Computed values

Compound	System	Method	Remark	Result
SiO$_{2}$(101) surface (α-cristobalite) bearing 4.9 OH/nm² as single silanols	reaction O-Si(SiCl3)Cl2* + H2O → O-Si(SiCl3)Cl(OH)* + HCl (co-reactant's ligand exchange; following O-H* + Si2Cl6 → O-Si(SiCl3)Cl2* + HCl; the grafted Si is bonded to one O of the surface; SiCl3 = trichlorosilyl), 1.63 nm² surface cell	r2SCAN+rVV10	this method missed its lab check on barriers	activation energy with respect to the adsorbed reactant 0.54 eV; ΔE‡ measured from the infinitely separated reactants -0.12 eV; backward barrier from the adsorbed products 0.62 eV
bare Si(001)-(2×1) surface, biaxial strain +1.5%	reaction SiHCl3(g) → SiHCl2* + Cl* (dissociative adsorption; the two halves go to the two atoms of one dimer) at whichever two nearby dimer atoms give the lowest path (bare Si and bare Si), 2.44 nm² surface cell	HSE06-D3(BJ)//r2SCAN+rVV10	r2SCAN+rVV10 missed its lab check on barriers; a barrierless path may exist	activation energy with respect to the adsorbed reactant 0.08 eV; ΔE‡ measured from the infinitely separated reactants -0.44 eV; ΔE‡_rev 2.22 eV; maximum uphill energy along the reaction pathway, from any state to any later one 0.08 eV